Calculated properties

vacuum-separated ZrO2 (112) slab containing 8 cation planes and constructed from the tetragonal structure (space group P42/nmc), NH3 adsorbed on both surfaces at 1 per 37 Å² each, indexed to lattice parameters 3.6, 3.6 and 5.2 Å by r2SCAN on r2SCAN+rVV10 geometries (remark: not checked against measurements; the bare film is only metastable; it may have no barrier to the lower form; only metastable) -> energy change from the bare film (per NH3 taken up, negative if favorable) -1.408 eV
freestanding (001)-oriented HfO2 thin film 2 cation layers thick, cut from the ferroelectric orthorhombic Pca2_1 phase, polar axis [001], H2O-covered surfaces (2 H2O/26 Å² each) by HSE06 on r2SCAN+rVV10 geometries (remark: the same calculation in r2SCAN+rVV10 missed its lab check; includes the effect of the field from its faces' net charge; it may have no barrier to the lower form; rough, as the bare film leaves this phase; only metastable) -> energy change from the bare film (per H2O taken up, negative if favorable) -0.981 eV
a free-standing (101) film of 5 cation layers cut from tetragonal (P42/nmc) Hf0.5Zr0.5O2, indexed on a 3.6 × 3.6 × 5.2 Å cell, Hf and Zr in alternate planes, with 1 × (O replaced by 2 Cl) on each face per 45 Å² cell by r2SCAN+rVV10 (remark: not checked against measurements; the bare film is only metastable) -> energy change from the bare film (per O replaced by 2 Cl, taking up HCl and giving off H2O, negative if favorable) -2.262 eV, change in ionisation energy from the bare film (from the bulk band edge, mean of both faces) 1.09 eV